Computed values

LAK on r²SCAN geometries gives an O atom (neighbours Zn at 1.92 Å (which has 4 O), In at 2.04 Å (4 O), In at 2.11 Å (5 O); 3.0 Å from the defect) at an O vacancy (charge 0; the missing O was bonded to 2 In and 1 Ga; nearest metals Ga at 1.6 Å, In at 1.8 Å, In at 2.4 Å, Ga at 3.4 Å and In at 3.6 Å) in amorphous InGaZnO4 of low density (4.75 g/cm³) (remark: such values missed their lab check; a learned potential made the glass) a quadrupole coupling C_Q of ¹⁷O of 4.69 MHz and a field-gradient asymmetry η of 0.52.